First-principles data

A C atom (in CHO2; bonded to H and 2 O) of reacted HCOOH (split into CHO2 (on Mo) and H (on O)) on Mo(110) with one threefold-site O atom per two top-layer Mo atoms (2×1 periodicity) (coverage 0.89 per nm²) was studied in PBEsol ΔSCF on r2SCAN+rVV10 geometries (remark: not checked against measurements; other products may be lower), where its C 1s binding energy shift vs. gaseous HCOOH (reference C bonded to H and 2 O) after adding the work function of the surface without the adsorbate equals -3.52 eV.
Within LDA + Kubo-Greenwood on PBEsol geometries, a random distribution of silicon vacancies in orthorhombic hafnium monosilicide (HfSi) (Pnma) (6.2 per 100 lattice sites, or 12% of the Si sites, atoms at rest, averaged over directions) (remark: not checked against measurements; spin-orbit coupling, which is left out, would probably raise it) is found to have a ρ_res of 147 uOhm cm and a specific residual resistivity of the defects ρ_0/c of 24 μΩ cm per % of sites.
Within r2SCAN meta-GGA, a Ga atom (bonded to 4 O; 3.47 Å from the defect) at interstitial H (charge -1; as a hydroxyl; nearest metals Zn at 2.5 Å, In at 2.8 Å, Ga at 2.9 Å, In at 2.9 Å and Ga at 3.5 Å) in low-density a-InGaZnO4 (ρ = 4.75 g/cm³) (remark: not checked against measurements; a learned potential made the glass; it may ionize in a larger cell; metals trap two of the electrons, and in HSE06 such forms are almost never as stable as charge +1; includes a lasting rearrangement of the glass; without the cell's charged background, about 0.2 eV higher per unit of positive charge; with the core hole its sign may differ) is found to have an initial-state Ga 1s core-level binding energy shift relative to the Ga average in the defect-free film of -0.15 eV and an initial-state Ga 1s core-level binding energy shift relative to the same atom in the defect-free structure of 0.21 eV.
Within RPBE//r2SCAN+rVV10, the reaction Si-H* + AlEt3 → Si-AlEt2* + C2H6 (ligand exchange on a hydrogen-ended surface) on Si(100)-(2×1)-H with singly H-terminated dimer atoms (1.18 nm² cell) (remark: not checked against measurements) is found to have a barrier height referenced to the adsorbed state of 0.92 eV, an E_TS relative to separated reactants of 1.37 eV, an E_a,rev (from adsorbed products) of 1.42 eV and an energetic span of the reaction path, desorption included (largest rise from any state to a later one) of 1.37 eV.
Within RPBE//r2SCAN+rVV10, the reaction Ta(NtBu)(NMe2)3 → Ta(NMe2)3* + NtBu* (Ta(NtBu)(NMe2)3 = (tert-butylimido)tris(dimethylamido)tantalum) on clean (110) surface of tungsten (1.13 nm² cell) (remark: r2SCAN+rVV10 missed its lab check on barriers; crowded by its periodic images) is found to have a surface reaction barrier starting from the adsorbed state of 0.98 eV and an E_TS relative to the separated reactants of 0.66 eV.
Within r2SCAN+SOC + Boltzmann transport with a constant mean free path, tetragonal HLiPd (P4/mmm) (r2SCAN structure) (remark: the same calculation in r2SCAN missed its lab check; a component's sign depends on the scattering that is assumed) is found to have a weak-field ordinary Hall coefficient at 295 K with the magnetic field along the a axis of -3.11 ×10⁻¹⁰ m³/C, a normal Hall coefficient at 295 K in a weak magnetic field parallel to c (negative for n-type conduction) of 3.34 ×10⁻¹⁰ m³/C and an ordinary Hall coefficient R_0 in the weak-field limit at 295 K, averaged over directions (negative for electron-like carriers) of -0.963 ×10⁻¹⁰ m³/C.
An O atom (bonded to 3 Ga at 1.80 to 1.98 Å) in Ga2O3 (amorphous) (defect-free, quenched sample 3) was studied in r2SCAN meta-GGA (remark: such values missed their lab check; a learned potential made the glass), where its ¹⁷O NMR quadrupolar coupling parameter C_Q equals 4.82 MHz and its asymmetry parameter η of the electric field gradient tensor equals 0.68.
Within r2SCAN+rVV10//rev-vdW-DF2, CHCCHCHC* dissociation into CHCCH* + CHC* on the nitrogen-terminated (10-11) surface of ε-TaN (remark: not checked against measurements) is found to have a reaction energy for separately adsorbed reactants and products of -0.35 eV.
Within ωB97M(2) with measured sublimation enthalpies and rev-vdW-DF2's formation energy of the solid, the reaction Ni(dmap)2(g) + 2 SiH3Cl(g) → NiSi2(s) + CH3N(CH3)CH2C(CH3)O(g) + CH3CHCH2(g) + CH3NCH2(g) + 2 H2(g) + 2 HCl(g) + H2O(g) (dmap: 1-dimethylamino-2-propoxide) (remark: the same calculation in ωB97M-V missed its lab check) is found to have a 298 K reaction enthalpy of 2.18 eV.
a freestanding (101)-oriented ZrO2 thin film 6 cation layers thick, cut from the ferroelectric orthorhombic Pca2_1 phase (polar axis c, 1×2 cell, with 1 × (O²⁻ added on the positive face and O²⁻ taken off on the negative face) per 74 Å² cell) was studied in r2SCAN+rVV10 (remark: not checked against measurements), where its polar displacement ratio u_mid/u_bulk (mid-film component along u_bulk) equals 108 %, its in-plane polar displacement of cations relative to anions at the film centre (magnitude) equals 0.214 Å and its relative cation–anion displacement at the centre of the film (positive for cations shifted towards the positive surface) equals 0.231 Å.
Within PBEsol on r2SCAN geometries, amorphous Ru50Ta50 with one Ru atom replaced by Mg (mean over sites) (remark: the same calculation in r2SCAN missed its lab check; a learned potential made the glass; only 1 site gave a value; sites were chosen for an easy hop of the host's atom) is found to have an activation energy of the vacancy hop relative to that of Ru itself (difference in barriers minus vacancy binding) of -0.68 eV.
hexagonal silicon carbide (SiC) (P63mc) (4H polytype, in shear on (11-20) along [0001], other stresses relaxed) was studied in DFT (PBEsol) (remark: past the first instability in r2SCAN), where its true stress in shear at 35% strain equals 37.9 GPa.
Within CCSD(T)//ωB97X-D3(BJ), the SbOBr2 + Br⁻ channel of DEA to gaseous SbOBr3 (remark: not checked against measurements) is found to have a thermochemical onset at 0 K of -0.93 eV.
the decomposition of chemisorbed or physisorbed NH3 to surface-bound NH2 and H on Hf/N-terminated HfN(100) was studied in rev-vdW-DF2 (remark: the program warned about an electronic state), where its N–H distance in the transition state, breaking bond equals 1.46 Å, its magnitude of the imaginary frequency at the transition state in the rigid-slab approximation equals 1089 cm-1, its Bader charge on the adsorbate in the transition state (net) equals -0.18 e and its zero-point energy correction to the forward activation energy equals -0.16 eV.
O adatom on the Ru(10-15) surface with an initial O areal density of 14.8 nm⁻² (1.35 nm² cell) was studied in RPBE//rev-vdW-DF2 (remark: the same calculation in rev-vdW-DF2 missed its lab check on clean surfaces; the layer rearranges into a higher form than its reference, and a lower one may exist; the search may have missed a lower arrangement of the layer), where its formation energy (reference species: H2O(g), H2(g)) equals 2.46 eV and its E_ads − E_ads(clean surface), positive if weaker equals 2.92 eV.
C6H16NO3⁺ = C6H15NO3 + H⁺ in aqueous solution (ligand, in any protonation state: triethanolamine) was studied in ωB97M-V/C-PCM//B3LYP-D4 with no outer waters and a literature proton hydration energy (remark: the same calculation in ωB97M-V/SMD missed its lab check), where its pKa value at 25 °C equals 6.2.
wurtzite Ga0.75Sc0.25N doped with 12.5% La on the cation sites (stress-free, one quasi-random Ga30Sc12La6N48 cell) was studied in r2SCAN+rVV10 (remark: this method missed its lab check), where its ε_∞,⊥ equals 6.21 and its extraordinary component of the high-frequency dielectric tensor, E ∥ c equals 6.36.
The reaction C=C + HF → C(F)-CH of one molecule with one C=C bond in hydrogen-containing amorphous carbon (36 at.% H, cell formula C96H54) (at one 1.34 Å bond picked as typical, with the attacked C bonded to 3 C, and the double bond's other C to 1 H and 2 C at angles of 118° and 118° to the bond) was studied in r2SCAN on r2SCAN+rVV10 geometries (remark: the same calculation in r2SCAN+rVV10 missed its lab check on reaction energies; the glass is a bond-switching model), where its Δ_rE relative to the infinitely separated molecule and glass, negative if exoergic equals 0.15 eV.
CH3CH(CH3)NCHCHO* + O* → CH3CH(CH3)NCHCO* + OH* on Ni(111) was studied in RPBE//rev-vdW-DF2 (remark: not checked against measurements), where its reaction energy for separately adsorbed reactants and products equals -0.10 eV.
the gas-phase dissociation Si(SiMe3)F2 → Si(SiMe3)F + F was studied in B2GP-PLYP-D3(BJ)//ωB97X-D3(BJ) (remark: not checked against measurements), where its bond cleavage energy at 0 K equals 5.61 eV.
Within r2SCAN+rVV10 with HSE06 band edges, the point defect W_i in α-stannous oxide (in the growth that favours it most, with chemical potentials relative to the elements of -0.73 eV for W) (remark: an unsure finite-size correction; a lower state may be missing; not checked against measurements) is found to have a defect formation energy of the +2 charge state for E_F at the valence band edge of 5.57 eV, a defect formation energy of the +1 charge state for E_F at the valence band edge of 4.72 eV, a defect formation energy of the 0 charge state for E_F at the valence band edge of 4.94 eV, a defect formation energy of the -1 charge state for E_F at the valence band edge of 5.92 eV and a defect formation energy at mid-gap of 4.86 eV.
Within DFT (PBEsol), the point defect P_Si in α-molybdenum disilicide (remark: not checked against measurements) is found to have a P_min, lowest principal value of the elastic dipole tensor P_ij (P > 0 for expansion) of -4.3 eV, a P_2, elastic dipole tensor eigenvalue with P_1 ≤ P_2 ≤ P_3 (positive for expansion) of 0.3 eV and a maximum eigenvalue of the elastic dipole tensor P_ij (positive = expansive) of 0.3 eV.
Within r2SCAN+rVV10, Ir6/Cu(100) (lowest form found, unreacted with the surface) (remark: this method missed its lab check; a larger cell may hold a lower, longer shape; rests on an intact structure that is metastable against reacting with the surface) is found to have a binding energy relative to separate adsorbed clusters of 3 and 3 atoms (positive if bound) of 2.36 eV.
Within PBE0-D3(BJ)//ωB97X-D3(BJ), the gas-phase dissociative ionization e⁻ + AlCl(OtBu) → AlCl + OtBu⁺ (rearranged) + 2 e⁻ (remark: not checked against measurements) is found to have a thermochemical onset at 0 K of 8.79 eV.